First-principles data

- Al6LaCa2 (space group P6/mmm, no. 191): r2SCAN ħω_p (intraband, unscreened) 4.22 eV, lowest of the three principal unscreened plasma energies 3.43 eV, lowest plasmon excitation energy 13.20 eV, Q_LSP (−ε′/ε″) at 633 nm 0.07, total solar absorptance of an opaque surface 41 %, daylight transmission at 10 nm thickness 23 %
- Zn6AgSc2 (space group P6/mmm, no. 191): r2SCAN ħω_p (intraband, unscreened) 4.06 eV, lowest of the three principal unscreened plasma energies 3.38 eV, lowest plasmon excitation energy 13.39 eV, Q_LSP (−ε′/ε″) at 633 nm 0.34, total solar absorptance of an opaque surface 38 %, daylight transmission at 10 nm thickness 31 %
- Zn11NiSr (space group C2/m, no. 12): r2SCAN ħω_p (intraband, unscreened) 5.32 eV, lowest of the three principal unscreened plasma energies 4.72 eV, lowest plasmon excitation energy 11.93 eV, Q_LSP (−ε′/ε″) at 633 nm 0.34, total solar absorptance of an opaque surface 27 %, daylight transmission at 10 nm thickness 16 %
- Ga2ZnTi6 (space group C2/m, no. 12): r2SCAN ħω_p (intraband, unscreened) 2.80 eV, lowest of the three principal unscreened plasma energies 1.63 eV, lowest plasmon excitation energy 16.38 eV, total solar absorptance of an opaque surface 44 %, daylight transmission at 10 nm thickness 18 %, hyperbolic window width 0.00 eV
- Fe2Rh3Zn (space group P4/mmm): r2SCAN ħω_p (intraband, unscreened) 4.86 eV, lowest of the three principal unscreened plasma energies 4.31 eV, total solar absorptance of an opaque surface 42 %, daylight transmission at 10 nm thickness 13 %, hyperbolic window width 0.00 eV, average interband ε₂ between 800 and 2500 nm 19
- filled skutterudite Fe4NdP12: r2SCAN ħω_p (intraband, unscreened) 1.57 eV, lowest plasmon excitation energy 20.45 eV, total solar absorptance of an opaque surface 57 %, daylight transmission at 10 nm thickness 23 %, average interband ε₂ between 800 and 2500 nm 4.5
- Ni4CaGe (space group Cmmm, no. 65): r2SCAN ħω_p (intraband, unscreened) 3.75 eV, lowest of the three principal unscreened plasma energies 3.22 eV, lowest plasmon excitation energy 14.41 eV, Q_LSP (−ε′/ε″) at 633 nm 0.46, total solar absorptance of an opaque surface 35 %, daylight transmission at 10 nm thickness 28 %
- PbYH (space group P-6m2, no. 187): r2SCAN ħω_p (intraband, unscreened) 5.13 eV, lowest of the three principal unscreened plasma energies 2.49 eV, lowest plasmon excitation energy 8.37 eV, onset of interband transitions 1.04 eV, total solar absorptance of an opaque surface 48 %, daylight transmission at 10 nm thickness 25 %
- Bi3Pd12Y (space group P4/mmm, no. 123): r2SCAN ħω_p (intraband, unscreened) 2.94 eV, lowest of the three principal unscreened plasma energies 1.61 eV, Q_LSP (−ε′/ε″) at 633 nm 0.05, total solar absorptance of an opaque surface 40 %, daylight transmission at 10 nm thickness 16 %, hyperbolic window width 0.00 eV
- Y3Sr2Te6 (space group C2/m, no. 12): r²SCAN+rVV10 ħω_p (intraband, unscreened) 2.54 eV, lowest of the three principal unscreened plasma energies 2.22 eV, lowest plasmon excitation energy 1.00 eV, onset of interband transitions 2.46 eV, transparency bandwidth above the plasmon resonance 1.46 eV, total solar absorptance of an opaque surface 74 %
- ZnAuTa4C2 (space group P-6m2, no. 187): r2SCAN ħω_p (intraband, unscreened) 3.75 eV, lowest of the three principal unscreened plasma energies 3.54 eV, lowest plasmon excitation energy 19.34 eV, total solar absorptance of an opaque surface 45 %, daylight transmission at 10 nm thickness 25 %, hyperbolic window width 0.00 eV
- Y3Au2Zn2Si4 (space group Immm): r2SCAN ħω_p (intraband, unscreened) 4.02 eV, lowest of the three principal unscreened plasma energies 3.77 eV, lowest plasmon excitation energy 15.28 eV, total solar absorptance of an opaque surface 48 %, daylight transmission at 10 nm thickness 27 %, hyperbolic window width 0.00 eV
- BaPt2Sb2 (space group P4/nmm): r2SCAN ħω_p (intraband, unscreened) 4.26 eV, lowest of the three principal unscreened plasma energies 2.31 eV, lowest plasmon excitation energy 12.24 eV, Q_LSP (−ε′/ε″) at 633 nm 0.26, total solar absorptance of an opaque surface 44 %, daylight transmission at 10 nm thickness 39 %
- Ir2RhHf4 (space group R-3m, no. 166): r2SCAN ħω_p (intraband, unscreened) 4.33 eV, lowest of the three principal unscreened plasma energies 4.26 eV, lowest plasmon excitation energy 13.17 eV, Q_LSP (−ε′/ε″) at 633 nm 0.01, total solar absorptance of an opaque surface 48 %, daylight transmission at 10 nm thickness 32 %
- ScNiIr2B (space group P4/mmm): r2SCAN ħω_p (intraband, unscreened) 1.73 eV, lowest of the three principal unscreened plasma energies 1.54 eV, lowest plasmon excitation energy 14.81 eV, total solar absorptance of an opaque surface 47 %, daylight transmission at 10 nm thickness 21 %, hyperbolic window width 0.00 eV
- Cu3Pd2Ca (space group P6/mmm, no. 191): r2SCAN ħω_p (intraband, unscreened) 5.31 eV, lowest plasmon excitation energy 7.59 eV, Q_LSP (−ε′/ε″) at 633 nm 0.52, total solar absorptance of an opaque surface 38 %, daylight transmission at 10 nm thickness 36 %, hyperbolic window width 0.00 eV
- Zn3Ba4Ge5 (space group P-6m2, no. 187): r2SCAN ħω_p (intraband, unscreened) 2.98 eV, lowest of the three principal unscreened plasma energies 0.28 eV, lowest plasmon excitation energy 10.86 eV, total solar absorptance of an opaque surface 56 %, daylight transmission at 10 nm thickness 36 %, hyperbolic window width 0.26 eV
- Pt5SiAs (space group P4/mmm, no. 123): r2SCAN ħω_p (intraband, unscreened) 3.63 eV, lowest of the three principal unscreened plasma energies 3.25 eV, lowest plasmon excitation energy 17.32 eV, total solar absorptance of an opaque surface 37 %, daylight transmission at 10 nm thickness 12 %, hyperbolic window width 0.00 eV
- CuRu2Y4 (space group R-3m, no. 166): r2SCAN ħω_p (intraband, unscreened) 3.21 eV, lowest of the three principal unscreened plasma energies 2.85 eV, lowest plasmon excitation energy 11.10 eV, Q_LSP (−ε′/ε″) at 633 nm 0.19, total solar absorptance of an opaque surface 42 %, daylight transmission at 10 nm thickness 26 %
- Pt9InAl2 (space group P4/mmm): r2SCAN ħω_p (intraband, unscreened) 4.34 eV, lowest of the three principal unscreened plasma energies 3.71 eV, lowest plasmon excitation energy 20.86 eV, total solar absorptance of an opaque surface 40 %, daylight transmission at 10 nm thickness 11 %, hyperbolic window width 0.00 eV
- Zn4Pd2Mg3 (space group C2/m, no. 12): r2SCAN ħω_p (intraband, unscreened) 6.21 eV, lowest of the three principal unscreened plasma energies 4.65 eV, lowest plasmon excitation energy 12.41 eV, Q_LSP (−ε′/ε″) at 633 nm 0.89, total solar absorptance of an opaque surface 26 %, daylight transmission at 10 nm thickness 26 %
- AuAgScCa (space group P4mm, no. 99): r2SCAN ħω_p (intraband, unscreened) 4.98 eV, lowest of the three principal unscreened plasma energies 4.48 eV, lowest plasmon excitation energy 11.01 eV, Q_LSP (−ε′/ε″) at 633 nm 0.65, total solar absorptance of an opaque surface 37 %, daylight transmission at 10 nm thickness 49 %
- ZnNb4Ti (space group P4/mmm, no. 123): r2SCAN ħω_p (intraband, unscreened) 5.03 eV, lowest of the three principal unscreened plasma energies 3.80 eV, lowest plasmon excitation energy 10.77 eV, Q_LSP (−ε′/ε″) at 633 nm 0.25, total solar absorptance of an opaque surface 35 %, daylight transmission at 10 nm thickness 21 %
- CaPtIn (space group P-62m): r2SCAN ħω_p (intraband, unscreened) 3.94 eV, lowest of the three principal unscreened plasma energies 3.83 eV, lowest plasmon excitation energy 10.95 eV, Q_LSP (−ε′/ε″) at 633 nm 0.72, total solar absorptance of an opaque surface 38 %, daylight transmission at 10 nm thickness 37 %
- SnGa2Pd8 (space group Immm, no. 71): r2SCAN ħω_p (intraband, unscreened) 5.30 eV, lowest of the three principal unscreened plasma energies 5.05 eV, Q_LSP (−ε′/ε″) at 633 nm 0.34, total solar absorptance of an opaque surface 34 %, daylight transmission at 10 nm thickness 23 %, hyperbolic window width 0.00 eV
- AlCu2LaGe (space group P4/nmm, no. 129): r2SCAN ħω_p (intraband, unscreened) 4.80 eV, lowest of the three principal unscreened plasma energies 4.39 eV, lowest plasmon excitation energy 14.37 eV, total solar absorptance of an opaque surface 43 %, daylight transmission at 10 nm thickness 30 %, hyperbolic window width 0.00 eV
- Rh4Fe3Ge (space group P4/mmm, no. 123): r2SCAN ħω_p (intraband, unscreened) 3.35 eV, lowest of the three principal unscreened plasma energies 2.42 eV, lowest plasmon excitation energy 17.68 eV, total solar absorptance of an opaque surface 38 %, daylight transmission at 10 nm thickness 12 %, hyperbolic window width 0.04 eV
- GaPtCoTi (space group F-43m, no. 216): r2SCAN ħω_p (intraband, unscreened) 1.76 eV, lowest plasmon excitation energy 15.06 eV, onset of interband transitions 0.84 eV, total solar absorptance of an opaque surface 50 %, daylight transmission at 10 nm thickness 16 %, average interband ε₂ between 800 and 2500 nm 12
- ZrAs2Se (space group P4mm, no. 99): r²SCAN+rVV10 ħω_p (intraband, unscreened) 4.35 eV, lowest of the three principal unscreened plasma energies 0.38 eV, lowest plasmon excitation energy 18.50 eV, Q_LSP (−ε′/ε″) at 633 nm 0.13, total solar absorptance of an opaque surface 47 %, daylight transmission at 10 nm thickness 38 %
- YSi (space group Cmcm): r2SCAN ħω_p (intraband, unscreened) 3.24 eV, lowest of the three principal unscreened plasma energies 2.59 eV, lowest plasmon excitation energy 14.98 eV, total solar absorptance of an opaque surface 52 %, daylight transmission at 10 nm thickness 31 %, hyperbolic window width 0.00 eV
- Zr2ZnGa9 (space group P4/mmm): r2SCAN ħω_p (intraband, unscreened) 5.97 eV, lowest of the three principal unscreened plasma energies 5.36 eV, lowest plasmon excitation energy 14.74 eV, Q_LSP (−ε′/ε″) at 633 nm 0.49, total solar absorptance of an opaque surface 25 %, daylight transmission at 10 nm thickness 12 %
- Al7Au2Ca3 (space group R-3m, no. 166): r2SCAN ħω_p (intraband, unscreened) 4.77 eV, lowest of the three principal unscreened plasma energies 3.41 eV, lowest plasmon excitation energy 12.86 eV, Q_LSP (−ε′/ε″) at 633 nm 0.42, total solar absorptance of an opaque surface 34 %, daylight transmission at 10 nm thickness 23 %